Computed values

Compound, Symmetry, Case, Method, Remark, Result
Al2GaInO6, R3, -1% (0001) biaxial strain, SevenNet-l3i5+D3(BJ) (machine-learned potential), -, E_strain 2.885 meV/atom; mean in-plane stress σ_∥ (positive = tensile) -4.717 GPa
NaK3S2O8, P-3m1, -1.2% (10-10) biaxial strain, PBEsol, -, E_strain 1.335 meV/atom; mean in-plane stress σ_∥ (positive = tensile) -0.954 GPa
WMo, Cmmm, -1% biaxial strain in the (001) plane, PBE, -, E_strain 4.809 meV/atom; mean in-plane stress σ_∥ (positive = tensile) -4.802 GPa
Al5Nb3, Pmmm, -1.5% (001) biaxial strain, PET-OMat-S (machine-learned potential), -, E_strain 5.008 meV/atom; mean in-plane stress σ_∥ (positive = tensile) -3.323 GPa
InP, -, "-4.5% biaxial strain in (001), no Poisson relaxation", GFN1-xTB (tight binding), -, E_strain 56.10 meV/atom; mean in-plane stress σ_∥ (positive = tensile) -8.356 GPa
ZrO2, P42/nmc, -2.4% (001) biaxial strain, PBE, -, E_strain 22.64 meV/atom; mean in-plane stress σ_∥ (positive = tensile) -13.50 GPa
GeSi6C, Pm, +2% (010) biaxial strain, PBEsol, -, E_strain 9.073 meV/atom; mean in-plane stress σ_∥ (positive = tensile) 4.133 GPa
GaAl5As6, Pmm2, +1% uniaxial strain along [010], PET-OMAD-S (machine-learned potential), -, "E_strain 0.678 meV/atom; uniaxial stress (+ tensile, − compressive) 0.949 GPa"
WSSe, P-3m1, +1.5% biaxial strain in the (0001) plane, PBE+D3(BJ), -, E_strain 6.557 meV/atom; mean in-plane stress σ_∥ (positive = tensile) 3.767 GPa
Nb2Zr2HfN5, Immm, +2% (001) biaxial strain, PET-OMat-S (machine-learned potential), -, E_strain 11.97 meV/atom; mean in-plane stress σ_∥ (positive = tensile) 8.185 GPa
AuTe2I, Pmma, -3% biaxial strain in the (001) plane, PBEsol, -, E_strain 10.76 meV/atom; mean in-plane stress σ_∥ (positive = tensile) -1.883 GPa
In3GaP4, P-43m, -3% uniaxial strain along [110], MACE-MPA-0+D3(BJ) (machine-learned potential), -, "E_strain 6.511 meV/atom; uniaxial stress (+ tensile, − compressive) -2.875 GPa"
Ni3Fe2Mn, P2/m, -2.25% (001) biaxial strain, SevenNet-l3i5 (machine-learned potential), -, E_strain 15.77 meV/atom; mean in-plane stress σ_∥ (positive = tensile) -10.44 GPa
orthorhombic NiGe, -, -1.2% (001) biaxial strain, MACE-MPA-0 (machine-learned potential), -, E_strain 2.243 meV/atom; mean in-plane stress σ_∥ (positive = tensile) -2.215 GPa
TiSnS4, P-3m1, +2.4% biaxial strain in the (0001) plane, PET-MAD-S 1.6+D3(BJ) (machine-learned potential), -, E_strain 12.43 meV/atom; mean in-plane stress σ_∥ (positive = tensile) 3.763 GPa
TiZrPb2O6, Pmm2, +0.5% (100) biaxial strain, PBEsol, -, E_strain 0.313 meV/atom; mean in-plane stress σ_∥ (positive = tensile) 0.946 GPa
GeSiO4, Cmmm, uniaxial strain ε = +1.5% along [100], rigid-ion Morse (force field), -, "E_strain 2.050 meV/atom; uniaxial stress (+ tensile, − compressive) 4.852 GPa"
Al2Cu, P-3m1, +2% biaxial strain in the (0001) plane, EAM (force field), -, E_strain 8.018 meV/atom; mean in-plane stress σ_∥ (positive = tensile) 4.419 GPa
h-BN, P63/mmc, +1.12% shear strain between [11-20] and [1-100], GFN1-xTB (tight binding), -, E_strain 1.079 meV/atom; tangential stress 3.380 GPa
GeTiO4, F-43m, -4.5% biaxial strain in the (001) plane, rigid-ion Morse (force field), -, E_strain 22.60 meV/atom; mean in-plane stress σ_∥ (positive = tensile) -3.741 GPa
NiFe, Pmmn, "+2% biaxial strain in the (001) plane, other dimensions held", PBEsol, doubtful, E_strain 12.08 meV/atom
Bi2Te3, R-3m, +2% biaxial strain in the (0001) plane, PET-OMat-S+D3(BJ) (machine-learned potential), -, E_strain 4.397 meV/atom; mean in-plane stress σ_∥ (positive = tensile) 1.047 GPa
Ti3ZrO8, Cm, uniaxial strain ε = +3% along [100], PW91, -, "E_strain 3.077 meV/atom; uniaxial stress (+ tensile, − compressive) 2.483 GPa"
Hf2MoC3, P63mc, "+4.5% strain along [11-20], no Poisson relaxation", PET-OMat-S (machine-learned potential), -, "E_strain 20.62 meV/atom; uniaxial stress (+ tensile, − compressive) 9.779 GPa"
Co3NiGeSi3, R3, +1% biaxial strain in the (0001) plane, GFN1-xTB (tight binding), -, E_strain 1.656 meV/atom; mean in-plane stress σ_∥ (positive = tensile) 2.074 GPa
CuCo7, P4/mmm, -0.5% biaxial strain in the (001) plane, MEAM (force field), -, E_strain 0.448 meV/atom; mean in-plane stress σ_∥ (positive = tensile) -1.294 GPa
VAsO5, P-1, "+3% biaxial strain in (001), no Poisson relaxation", MACE-MPA-0+D3(BJ) (machine-learned potential), doubtful: it relaxed to a cell whose proportions differ from the given one's by over 8%, E_strain 11.21 meV/atom; mean in-plane stress σ_∥ (positive = tensile) 3.620 GPa
In4NPAs2, Cm, "+2% biaxial strain in (001), no Poisson relaxation", PET-MAD-S 1.6 (machine-learned potential), -, E_strain 9.229 meV/atom; mean in-plane stress σ_∥ (positive = tensile) 2.949 GPa
perovskite MgGeO3, Pnma, +3% uniaxial strain along [001], rigid-ion Morse (force field), -, "E_strain 7.748 meV/atom; uniaxial stress (+ tensile, − compressive) 8.667 GPa"
GaYInScN4, P2/m, uniaxial strain ε = +1.6% along [100], PBEsol, -, "E_strain 2.406 meV/atom; uniaxial stress (+ tensile, − compressive) 4.178 GPa"
In2NP, Pmc21, +1% uniaxial strain along [100], SevenNet-l3i5+D3(BJ) (machine-learned potential), -, "E_strain 0.432 meV/atom; uniaxial stress (+ tensile, − compressive) 0.690 GPa"
Nb2TaZr2N5, Imm2, uniaxial strain ε = +1% along [100], SevenNet-l3i5 (machine-learned potential), -, "E_strain 0.719 meV/atom; uniaxial stress (+ tensile, − compressive) 2.030 GPa"